{"formula": "monoclinic K3AuI", "sg": "P2_1/m, monoclinic", "xc": "r²SCAN+rVV10", "density of states at the Fermi level with spin-orbit coupling [per eV per atom]": 0.24}
{"formula": "monoclinic Mg4Pd2Sn5", "sg": "P2/m, monoclinic", "xc": "r2SCAN meta-GGA", "density of states at the Fermi level with spin-orbit coupling [per eV per atom]": 0.37}
{"formula": "Sc2AgAu", "sg": "Fm-3m", "xc": "r2SCAN meta-GGA", "density of states at the Fermi level with spin-orbit coupling [per eV per atom]": 0.62}
{"formula": "hexagonal Y3IrIn3Si2", "sg": "P-62m, hexagonal", "xc": "r2SCAN meta-GGA", "density of states at the Fermi level with spin-orbit coupling [per eV per atom]": 0.23}
{"formula": "PdAg4Au5", "sg": "P-1", "xc": "r2SCAN meta-GGA", "density of states at the Fermi level with spin-orbit coupling [per eV per atom]": 0.28}
{"formula": "orthorhombic AgIn2Te3", "sg": "Imm2, orthorhombic", "xc": "r²SCAN+rVV10", "density of states at the Fermi level with spin-orbit coupling [per eV per atom]": 0.23}
{"formula": "monoclinic Li3Ni2PtO6", "sg": "C2/m, monoclinic", "xc": "r²SCAN+U", "density of states at the Fermi level with spin-orbit coupling [per eV per atom]": 0.47}
{"formula": "tetragonal CaIrPdGa2", "sg": "P4/nmm, tetragonal", "xc": "r2SCAN meta-GGA", "density of states at the Fermi level with spin-orbit coupling [per eV per atom]": 0.37}
{"formula": "orthorhombic La7C2Bi3", "sg": "Cmmm, orthorhombic", "xc": "r²SCAN+rVV10", "density of states at the Fermi level with spin-orbit coupling [per eV per atom]": 0.60}
{"formula": "tetragonal V2Rh9Ir", "sg": "P4/mmm, tetragonal", "xc": "r2SCAN meta-GGA", "density of states at the Fermi level with spin-orbit coupling [per eV per atom]": 0.88, "atomisation energy per atom including spin-orbit effects [eV/atom]": 5.51}
{"formula": "tetragonal La2Cu4AuSn3", "sg": "P-4m2, tetragonal", "xc": "r2SCAN meta-GGA", "density of states at the Fermi level with spin-orbit coupling [per eV per atom]": 0.44}
{"formula": "trigonal AgPd2Te3", "sg": "P-3m1, trigonal", "xc": "r2SCAN meta-GGA", "density of states at the Fermi level with spin-orbit coupling [per eV per atom]": 0.17}
{"formula": "ZrTi2Pd4Sb4", "sg": "Pm", "xc": "r2SCAN meta-GGA", "density of states at the Fermi level with spin-orbit coupling [per eV per atom]": 0.24}
{"formula": "Ba2BiSb2", "sg": "P4/mbm", "xc": "r²SCAN+rVV10", "density of states at the Fermi level with spin-orbit coupling [per eV per atom]": 0.71}
{"formula": "Ta6NiSn2", "sg": "P-62m", "xc": "r2SCAN meta-GGA", "density of states at the Fermi level with spin-orbit coupling [per eV per atom]": 0.55}
{"formula": "monoclinic Li2MnPuSe4", "sg": "P2/m, monoclinic", "xc": "r2SCAN meta-GGA", "density of states at the Fermi level with spin-orbit coupling [per eV per atom]": 0.48}
{"formula": "CaPt4Sn", "sg": "F-43m", "xc": "r2SCAN meta-GGA", "density of states at the Fermi level with spin-orbit coupling [per eV per atom]": 0.58}
{"formula": "trigonal CuAsTeO6", "sg": "P-31c, trigonal", "xc": "r²SCAN+U", "density of states at the Fermi level with spin-orbit coupling [per eV per atom]": 0.03}
{"formula": "Co2TaTe3", "sg": "P21/m", "xc": "r²SCAN+rVV10", "density of states at the Fermi level with spin-orbit coupling [per eV per atom]": 0.26}
{"formula": "hexagonal TiNi4Pt", "sg": "P6/mmm, hexagonal", "xc": "r2SCAN meta-GGA", "density of states at the Fermi level with spin-orbit coupling [per eV per atom]": 0.65, "atomisation energy per atom including spin-orbit effects [eV/atom]": 5.02}
{"formula": "tetragonal MgVPt2", "sg": "P4/mmm, tetragonal", "xc": "r2SCAN meta-GGA", "density of states at the Fermi level with spin-orbit coupling [per eV per atom]": 0.44, "atomisation energy per atom including spin-orbit effects [eV/atom]": 4.89}
{"formula": "trigonal RhAuBi2", "sg": "P-3m1, trigonal", "xc": "r2SCAN meta-GGA", "density of states at the Fermi level with spin-orbit coupling [per eV per atom]": 0.56}
{"formula": "orthorhombic La2IrPt", "sg": "Amm2, orthorhombic", "xc": "r2SCAN meta-GGA", "density of states at the Fermi level with spin-orbit coupling [per eV per atom]": 0.52, "atomisation energy per atom including spin-orbit effects [eV/atom]": 5.79}
{"formula": "tetragonal TlCuF4", "sg": "I4/mcm, tetragonal", "xc": "r2SCAN meta-GGA", "density of states at the Fermi level with spin-orbit coupling [per eV per atom]": 0.20}